First-principles data

Q: What does HSE06@PBE give for a nanosheet of WS2?
A: The electron affinity (EA) is 3.4 eV.